Computed values

HoY₃Fe₄Ge₈O₂₈ (P1), B interstitial; r²SCAN+U (remark: 4f moments left out); relaxation volume Ω_rel of an interstitial boron atom 27.1 Å^3; change in total magnetization of the cell upon insertion of one B atom 1 Bohr magnetons
Sc₃Ge₂ (P4/mbm), B interstitial; r2SCAN; relaxation volume Ω_rel of an interstitial boron atom 7.1 Å^3; change in total magnetization of the cell upon insertion of one B atom 0.46 Bohr magnetons
La9Ni5O19 (Fmm2), interstitial B; r²SCAN+U; relaxation volume Ω_rel of an interstitial boron atom 11.1 Å^3; change in total magnetization of the cell upon insertion of one B atom 2.34 Bohr magnetons
LaPt3Al2 (P6/mmm), interstitial B; r2SCAN; relaxation volume Ω_rel of an interstitial boron atom 12.5 Å^3; change in total magnetization of the cell upon insertion of one B atom 0.00 Bohr magnetons
hexagonal CdTe, B interstitial; r²SCAN+rVV10; relaxation volume Ω_rel of an interstitial boron atom -3.4 Å^3; change in total magnetization of the cell upon insertion of one B atom 1 Bohr magnetons
Hg₄BeSe₅ (I-4), B interstitial; r²SCAN+rVV10; relaxation volume Ω_rel of an interstitial boron atom 3.6 Å^3; change in total magnetization of the cell upon insertion of one B atom 0.00 Bohr magnetons
antifluorite Mg₂Ge, B interstitial; r2SCAN; relaxation volume Ω_rel of an interstitial boron atom 15.6 Å^3; change in total magnetization of the cell upon insertion of one B atom 0.00 Bohr magnetons
Cr5N6 (P63/mcm), interstitial B; r2SCAN; relaxation volume Ω_rel of an interstitial boron atom 10.7 Å^3; change in total magnetization of the cell upon insertion of one B atom 1.11 Bohr magnetons